Computed values

Q: What does optB86b-vdW give for Pb$_{3}$HfTi$_{2}$O$_{9}$ [P$\bar{3}$m1, trigonal] (-2% equibiaxial strain in (10$\bar{1}$0))?
A: The calculated band-gap energy is 2.02 eV.